First-principles data

Compound  Space group  Theory  Theoretical energy gap [eV]
Fe$_2$VSe$_4$  C2/m  DFT-HSE06  0.3